Computed values

[LDA] (100)-oriented lanthanum aluminium oxide surface in I4/mcm, t_film = 10.8 Å: surface energy σ = 1.69 J/m²
[r2SCAN+rVV10] TaPbSe2 in P-6m2, (11-20) surface, 5.1 Å film (remark: doubtful: it includes the strain energy of another functional's geometry): surface energy σ = 1.04 J/m²